DFT results

| crystal | case | theory | remark | E<sub>des</sub> of the etch product [eV] |
|---|---|---|---|---|
| Ru(0001) with a single adatom | reaction RuCl2(PMe3)* → RuCl2(PMe3)(g) at the added Ru atom (originally bonded to 3 Ru), surface unit cell of 1.57 nm² | rev-vdW-DF2//r2SCAN+rVV10 | not checked against measurements; a state may be metastable; another spin state is close in energy; its electronic state is in doubt | 4.29 |
| chlorinated (-111)-oriented slab of monoclinic HfO<sub>2</sub> with 9.2 × 10¹⁴ chlorine atoms per cm² | reaction Hf(C2H5)4* → Hf vacancy + Hf(C2H5)4(g) at a top Hf atom (originally bonded to 4 O and 3 Cl), surface unit cell of 1.31 nm² | HSE06-D3(BJ)//r2SCAN+rVV10 | not checked against measurements; includes the strain of a crowded layer; may include a rearrangement of the surface | 1.64 |
| AlF<sub>3</sub>/α-AlF<sub>3</sub>(01-12) with one AlF<sub>3</sub> unit added | reaction AlH3* → AlH3(g) at the added Al atom (originally bonded to 5 F), surface unit cell of 1.92 nm² | HSE06-D3(BJ)//r2SCAN+rVV10 | not checked against measurements | 2.27 |
| ZrF<sub>4</sub>(100) in the β phase | reaction Zr(tfac)* + 3 F* → Zr vacancy + ZrF3(tfac)(g) (tfac = trifluoroacetylacetonate) at a top Zr atom (originally bonded to 6 F), surface unit cell of 1.54 nm² | rev-vdW-DF2//r2SCAN+rVV10 | not checked against measurements | 3.17 |
| NiF<sub>2</sub> (110) | reaction Ni* + 2 F* → Ni vacancy + NiF2(g) at a top Ni atom (originally bonded to 5 F), surface unit cell of 1.20 nm² | rev-vdW-DF2//r2SCAN+rVV10 | not checked against measurements; its electronic state is in doubt | 4.07 |
| F-terminated wurtzite ZnO(10-10) with 11.9 F/nm² | reaction Zn(CH3COO)2* → Zn vacancy + Zn(CH3COO)2(g) at a top Zn atom (originally bonded to 4 F and 1 O), surface unit cell of 1.34 nm² | ωB97M-V//r2SCAN+rVV10 | not checked against measurements; the surface is metastable, as it has a lower form | 3.54 |
| MgF2(110) | reaction Mg(DME)* + 2 F* → Mg vacancy + MgF2(DME)(g) (DME = 1,2-dimethoxyethane) at a top Mg atom (originally bonded to 5 F), 1.58 nm² cell | rev-vdW-DF2//r2SCAN+rVV10 | not checked against measurements | 5.65 |
| fluorinated bixbyite Y2O3(111), with 3.1 F per nm² | reaction Y(hfac)3* → Y vacancy + Y(hfac)3(g) at a top Y atom (originally bonded to 3 O and 3 F), 1.94 nm² cell | HSE06-D3(BJ)//r2SCAN+rVV10 | not checked against measurements; a state may be metastable | 5.71 |
| NiCl<sub>2</sub> (10-14) | reaction Ni(OiPr)* + Cl* → Ni vacancy + NiCl(OiPr)(g) at a top Ni atom (originally bonded to 5 Cl), surface unit cell of 1.44 nm² | rev-vdW-DF2//r2SCAN+rVV10 | not checked against measurements | 2.56 |
| clean (111) surface of bixbyite In<sub>2</sub>O<sub>3</sub> | reaction In(dmae)3* + 3 H* (on O) → In vacancy holding 3 H + In(dmae)3(g) (dmae = 2-dimethylaminoethoxide) at a top In atom (originally bonded to 5 O), surface unit cell of 1.78 nm² | ωB97M-V//r2SCAN+rVV10 | not checked against measurements; a state may be metastable; crowded by its periodic images; the last uptake includes an O atom's return to its site | 4.12 |
| MgCl<sub>2</sub> (10-14) | reaction Mg(CF3COO)* + Cl* → Mg vacancy + MgCl(CF3COO)(g) at a top Mg atom (originally bonded to 5 Cl), surface unit cell of 1.56 nm² | HSE06-D3(BJ)//r2SCAN+rVV10 | not checked against measurements | 3.31 |
| amorphous Al<sub>2</sub>O<sub>3</sub> with 7.2 F/nm² | reaction Al(NH3)* + 3 F* → Al vacancy + AlF3(NH3)(g) at a top Al atom (originally bonded to 2 O and 2 F), surface unit cell of 1.11 nm² | r2SCAN+rVV10 | not checked against measurements; a state may be metastable; one patch of a glass that a learned potential made; the surface is metastable, as it has a lower form | 2.72 |